Computed values

| crystal | symmetry | case | theory | remark | calculated band gap Eg [eV] | experimental value |
|---|---|---|---|---|---|---|
| tetragonal AlB₄N₅ | I4̄m2, #119 | -2.25% biaxial strain in the (001) plane, other dimensions held | DFT-PBEsol | - | 2.93 | - |
| tetragonal ditungsten boride (W₂B) | I4/mcm, #140 | -1.5% biaxial strain in the (110) plane | MS2 | - | 0.00 | unstrained W2B (I4/mcm): band gap 0 eV (a metal, no gap) |
| tetragonal SnPt₂Co | P4/mmm, #123 | - | DFT-HSE06 | not the ground state | 0.00 | - |
| FePd3 | I4/mmm | - | DFT-HSE06 | - | 0.00 | FePd3 (Pm-3m): band gap 0 eV (a metal, no gap) |
| tetragonal Mo₇Ta | P4/mmm, #123 | - | DFT (LDA) | - | 0.00 | - |
| monoclinic AlIn₂P₂As | Cm, #8 | - | r²SCAN+D4 | - | 1.30 | - |
| monoclinic ZrInCuSe₃ | P2₁/m, #11 | - | DFT-HSE06 | - | 0.77 | - |
| hexagonal Al₃Mo₄ | P6/mmm, #191 | - | HSEsol | - | 0.00 | - |